First-principles data

formula	space group	theory	theoretical bandgap energy [eV]
monoclinic MoO2	P21/c	PBEsol	0.00
lutetium oxide hydroxide (LuO(OH))	Pnma, #62	r²SCANh	5.33
Al1 N2 V1	P6_3/mmc, #194	TASK	0.80
Br1 H3 Li1 N1	P2_1, #4	HSE06	5.77